First-principles data

With BEEF-vdW, we obtain for a thin film exposing the (001) face of Au$_4$Cu$_2$Zn$_3$ (ca. 12 Å thick, in the ordered crystal's own setting, outermost Au sites occupied by Cd) a DOS within ~0.2 eV of E$_F$ of 0.316 states/eV per atom.
Calculations on $\mathrm{C_{i}}^{0}$ in Tc$_2$P$_3$ in C2/m (P-rich limit, 30-atom supercell) with r2SCAN meta-GGA yield a formation enthalpy of 3.27 eV.